Calculated properties

Task: estimate the HSE06 result for Lu4SnGe2O12 (Cm).
Answer: calculated electronic band gap 4.5 eV

Q: What does r²SCAN give for Mg2N (R-3m)?
A: The crystallographic density Dx is 2.26 g cm⁻³, the decomposition energy (negative if stable) is 156 meV atom⁻¹, the cohesive energy (E_coh) is 3.36 eV per atom and the electronic DOS g(EF) is 0.24 per eV per atom.

Q: What does r²SCAN+rVV10 give for Cu2Be3Te4 (P-4m2)?
A: The crystallographic density Dx is 5.80 g cm⁻³, the decomposition energy (negative if stable) is 109 meV atom⁻¹ and the cohesive energy (E_coh) is 3.55 eV per atom.

Q: What does r²SCAN give for Al7O3(PO4)5 (P1)?
A: The bulk elastic modulus is 42 GPa.

Q: What does r²SCAN give for BaCaMgTe3 (Pnma)?
A: The elastic shear modulus is 16 GPa and the Young's modulus of elasticity is 41 GPa.

Q: What does Boltzmann equation in r²SCAN give for PdAs2 (C2/c) (temperature: 300)?
A: The average κL (r2SCAN, 300 K) is 21.6 W/(m·K), the lattice thermal conductivity along the least conductive direction at 300 K (BTE, r2SCAN) is 11.24 W/(m·K), the κL,max/κL,min at 300 K (r2SCAN, BTE) is 2.54, the ⟨Γ/ω⟩ (phonon BTE, r2SCAN, 300 K) is 0.40 % and the proportion of κL due to wave-like phonon tunnelling at 300 K (Boltzmann equation, r2SCAN) is 0.00 %.

Q: What does isotropic Eliashberg theory in r²SCAN give for Sm3Os (Pnma)?
A: The superconducting critical temperature Tc (isotropic Migdal–Eliashberg, r2SCAN) is 0.4 K.

Q: What does HSE06 give for Li6LaSb3 (R-3m)?
A: The average volume per atom is 21 A^3/atom.